Simulation summary

* C1 N1 Ti2 [R-3m, rhombohedral]: r²SCAN calculated energy gap 0.00 eV
* Rb1 Se2 Tl1 [I4/mcm, tetragonal]: HSE06 calculated energy gap 1.91 eV
* CaReMnB6 [Imm2], no spin: PBE calculated energy gap 0.00 eV
* Ag1 In1 Te4 Zn2 [I-42m, tetragonal]: r2SCAN+rVV10 calculated energy gap 1.08 eV
* Cl4 Cs3 Fr1 [Im-3m, cubic]: HSE06 calculated energy gap 6.48 eV
* Ag1 Cl3 Mn1 [Cmc2_1, orthorhombic]: HSE06 calculated energy gap 3.69 eV
* Cl3 Mn2 [F-43m, cubic]: r²SCAN calculated energy gap 1.78 eV
* Ba2MnSb2O [I-4m2]: r²SCAN calculated energy gap 0.00 eV